First-principles data

PBE gives BAl2AsSb2 [P3m1, #156] a cell volume per atom of 24.0 A^3/atom.
r²SCAN predicts that GaInAsSb [P3m1] (-0.75% biaxial strain in the (0001) plane) has a cell volume per atom of 28.4 A^3/atom.
PBE+D3(BJ) gives HfPtS4 [P2/m, #10] a wavenumber of the lowest-lying optical phonon at the Brillouin zone centre (negative if imaginary) of -83.96 1/cm.
PET-OMAD-S (machine-learned potential) predicts that MgZnSSe [P3m1, #156] (under uniaxial strain of +0.8% in the [0001] direction) has a cell volume per atom of 22.6 A^3/atom.
PBE+D3(BJ) gives a sheet of In6Se5S (+1% uniaxial strain along a shortest lattice vector) (remark: doubtful) an electron affinity of 4.30 eV.
PBE+D3(BJ) gives TiS2 [P6_3mc, #186] (cell parameters taken from SnS2) (remark: doubtful: the gap is so narrow that the bands may be inverted) an electron band mass of 0.42 mₑ. As measured, TiS2 (C6, P-3m1) has an electron mass of 1.5 m_e (single crystal, 9e+20 carriers per cm³, 298 K, n-type, Ti-rich).
r²SCAN predicts that Mg2SiO4 [P-3m1, #164] has a theoretical bandgap of 5.64 eV. Experiment gives Mg2SiO4 (forsterite, Pnma) a band gap of 7.8 eV.
HSE06 predicts that sulvanite-type Cu3TaTe4 has a theoretical lowest direct band-gap energy E_dir of 2.313 eV.